DFT results

r²SCAN gives Rb2TiTeO6 (Fm-3m) a density of 5.88 g/cm³, an energy above competing phases of 117 meV/atom and a cohesive energy of 4.52 eV/atom.
r²SCAN gives Ba3SbN (Imma) (no spin) a density of 5.43 g/cm³ and a cohesive energy of 3.71 eV/atom.
r2SCAN+U predicts that Ga8V7SbO24 (C2/m, monoclinic) has a density of 5.58 g/cm³, an energy above competing phases of 86 meV/atom and a states at Fermi level of 0.07 per eV per atom.
r²SCAN predicts that the tantalum vanadium silicide TaVSi4 (P2, monoclinic) has a density of 7.04 g/cm³, an energy above competing phases of 24 meV/atom, a cohesive energy of 5.65 eV/atom and a states at Fermi level of 0.41 per eV per atom.
optB86b-vdW predicts that Ca4S3 (R-3m) has a density of 2.39 g/cm³, an energy above competing phases of 42 meV/atom and a states at Fermi level of 0.23 per eV per atom.
r2SCAN+rVV10 predicts that CdC2N4H8S2Br2 (Pnma, orthorhombic) has a density of 2.81 g/cm³, an energy above competing phases of 68 meV/atom and a cohesive energy of 3.75 eV/atom.
r²SCAN gives the potassium terbium palladium oxide KTbPdO3 (C2/m, monoclinic) a density of 6.57 g/cm³ and an energy above competing phases of 15 meV/atom.
r²SCAN predicts that the zirconium niobium carbide ZrNbC2 (R-3m, rhombohedral) has a density of 7.16 g/cm³, an energy above competing phases of -4 meV/atom, a cohesive energy of 7.68 eV/atom and a states at Fermi level of 0.31 per eV per atom.
r2SCAN+rVV10 gives the calcium vanadium nitride Ca3VN3 (Cmcm, orthorhombic) a density of 3.23 g/cm³, an energy above competing phases of -34 meV/atom and a cohesive energy of 5.02 eV/atom.
r2SCAN+rVV10 gives the strontium palladium fluoride SrPdF5 (C2/c, monoclinic) a density of 5.24 g/cm³, an energy above competing phases of 29 meV/atom and a cohesive energy of 4.24 eV/atom.
r2SCAN+rVV10 gives the barium indium oxide Ba4In2O (I4_1/amd, tetragonal) a density of 5.77 g/cm³, an energy above competing phases of 6 meV/atom, a cohesive energy of 3.63 eV/atom and a states at Fermi level of 0.07 per eV per atom.
r²SCAN gives the uranium copper silicide UCu4Si2 (Cmmm, orthorhombic) a density of 8.91 g/cm³, an energy above competing phases of 35 meV/atom, a cohesive energy of 4.61 eV/atom and a states at Fermi level of 0.44 per eV per atom.
r2SCAN+rVV10 predicts that Sc2GeTe4 (C2/m, monoclinic) has a density of 5.45 g/cm³, an energy above competing phases of 47 meV/atom and a cohesive energy of 4.22 eV/atom.
r²SCAN gives Sr2HoBiO6 (P21/c) a density of 7.27 g/cm³ and an energy above competing phases of -50 meV/atom.
r²SCAN gives HfTiNbC3 (Imm2) a density of 8.70 g/cm³, an energy above competing phases of 25 meV/atom, a cohesive energy of 7.62 eV/atom and a states at Fermi level of 0.28 per eV per atom.
r²SCAN predicts that Pd5Al (Pnma) has a density of 10.58 g/cm³, an energy above competing phases of -24 meV/atom, a cohesive energy of 4.48 eV/atom and a states at Fermi level of 0.55 per eV per atom.
r2SCAN+rVV10 predicts that the thallium lanthanum selenide TlLa5Se8 (I-4, tetragonal) has a density of 6.67 g/cm³, an energy above competing phases of -8 meV/atom and a cohesive energy of 5.37 eV/atom. As measured, TlLa5Se8 (Th3P4 type, I-43d) has a density of 6.64 g/cm³ (X-ray).
r²SCAN predicts that Hf3TiN4 (R-3m) has a density of 11.97 g/cm³, an energy above competing phases of 43 meV/atom, a cohesive energy of 7.29 eV/atom and a states at Fermi level of 0.32 per eV per atom.
r²SCAN gives the cadmium vanadium oxide Cd2V2O7 (C2/m, monoclinic) a density of 4.71 g/cm³, an energy above competing phases of -41 meV/atom and a cohesive energy of 5.02 eV/atom.
r²SCAN gives CsIOF4 (Pnma, orthorhombic) a density of 4.06 g/cm³, an energy above competing phases of -61 meV/atom and a cohesive energy of 3.09 eV/atom.
r2SCAN+rVV10 predicts that the silver magnesium gallium telluride AgMgGaTe3 (Cm, monoclinic) has a density of 5.17 g/cm³, an energy above competing phases of 31 meV/atom and a cohesive energy of 3.10 eV/atom.
r²SCAN predicts that the palladium silver antimonide Pd6Ag3Sb (C2/m, monoclinic) has a density of 11.20 g/cm³, an energy above competing phases of 4 meV/atom, a cohesive energy of 3.78 eV/atom and a states at Fermi level of 0.33 per eV per atom.
r²SCAN gives the lanthanum palladium antimonide LaPd6Sb4 (P-6m2, hexagonal) a density of 9.62 g/cm³, an energy above competing phases of 49 meV/atom, a cohesive energy of 4.15 eV/atom and a states at Fermi level of 0.35 per eV per atom.
r²SCAN gives ordered Cd0.6Zn0.4Te0.2Se0.8 (C2, monoclinic) a density of 5.54 g/cm³, an energy above competing phases of 19 meV/atom and a cohesive energy of 2.59 eV/atom.
r2SCAN+rVV10 predicts that the barium aluminum germanide Ba7Al4Ge9 (Fmm2, orthorhombic) has a density of 4.99 g/cm³, an energy above competing phases of 9 meV/atom, a cohesive energy of 3.99 eV/atom and a states at Fermi level of 0.36 per eV per atom.
r2SCAN+rVV10 gives Rb2SiAs2 (Ibam, orthorhombic) a density of 3.66 g/cm³, an energy above competing phases of -93 meV/atom and a cohesive energy of 3.10 eV/atom.
r2SCAN+rVV10 predicts that the yttrium indium oxide Y3InO6 (R-3, rhombohedral) has a density of 5.51 g/cm³, an energy above competing phases of 10 meV/atom and a cohesive energy of 6.67 eV/atom.
r²SCAN predicts that NaSmO2 (R-3m) has a density of 5.78 g/cm³ and an energy above competing phases of 31 meV/atom.
r²SCAN gives the Li-Ca compound Li2Ca (Fd-3m, cubic) a density of 1.05 g/cm³, an energy above competing phases of -18 meV/atom, a cohesive energy of 1.77 eV/atom and a states at Fermi level of 0.72 per eV per atom.
GGA-PBEsol predicts that the cobalt palladium silicide CoPd3Si8 (Pm-3m, cubic) has a density of 5.61 g/cm³ and a states at Fermi level of 0.26 per eV per atom.
r²SCAN gives Co4Pt (I4/m) a density of 12.05 g/cm³, an energy above competing phases of 58 meV/atom, a cohesive energy of 4.95 eV/atom and a states at Fermi level of 0.92 per eV per atom.
r²SCAN predicts that the Sc-Rh-Ga compound Sc5Rh2Ga5 (Immm, orthorhombic) has a density of 6.00 g/cm³, an energy above competing phases of 35 meV/atom, a cohesive energy of 4.57 eV/atom and a states at Fermi level of 0.72 per eV per atom.